Crystal & Symmetry & System & Theory & Remark & Result \\
\hline
cubic W (tungsten) & Im$\bar{3}$m & step edge parallel to [1$\bar{1}$0] between (110) terraces, unreconstructed, one layer high & r2SCAN+rVV10 on rescaled PBEsol geometries & this method missed its lab check & step energy ratio β/β_[1$\bar{1}$1] (per unit length) 1.15; isolated-step energy per unit length (extrapolated from terrace widths of 4.7 to 14.2 Å) 248.8 meV/Å \\
cubic Ir (iridium) & Fm$\bar{3}$m & open ledge with line direction [11$\bar{2}$] on the (111)-oriented surface, unreconstructed, one layer high & r2SCAN+rVV10 on rescaled PBEsol geometries & this method missed its lab check & step energy ratio β/β_B (per unit length, B = close-packed step with a triangular microfacet) 1.26; isolated-step energy per unit length (extrapolated from terrace widths of 5.4 to 13.6 Å) 292.3 meV/Å \\